DFT results

According to optB88-vdW, the (100) face of MgHfBi (P4/nmm) (8.7 Å thin film) has a work function of 4.10 eV.

According to PBEsol, the (10-10) face of Y3Pt2AuZn3 (P-62m) (6.3 Å thin film) has a work function of 3.33 eV.

According to TASK, the (100) face of Fe2NiB (Pnma) (7.9 Å thin film) has a work function of 3.91 eV.

At the HISS level, the (11-20) face of Fe3Co2Ni (P3m1) (6.1 Å thin film) (remark: not the ground state) shows a work function of 3.71 eV.

At the HSE03 level, the (11-20) face of Sc4RhAu2Ag (R-3m) (11.8 Å thin film) shows a work function of 3.58 eV.

At the PBEsol level, the (110) face of Ti2ZnAl (P4/mmm) (9.9 Å thin film) shows a work function of 4.05 eV.

According to LDA, the (100) face of Cr2CoC (Pnma) (7.7 Å thin film) (remark: doubtful) has a work function of 5.10 eV.

At the PBEsol level, the (10-10) face of Ta2Fe3Ga (P63/mmc) (8.3 Å thin film) shows a work function of 4.47 eV.

According to HSE06, the (11-20) face of SrLaPt2As2 (P-3m1) (4.3 Å thin film) has a work function of 3.60 eV.

According to vdW-DF-cx, a (10-10) film of Li3YAs2 (about 11 Å thick (on the ordered crystal's own axes), with In for the outermost Li) has a work function of 4.65 eV.

According to LDA, the (110) face of TiVCrMn (F-43m) (4.1 Å thin film) has a work function of 4.60 eV.

According to PBEsol, the (11-20) face of NiAs-type IrSb (10.0 Å thin film) has a work function of 4.93 eV.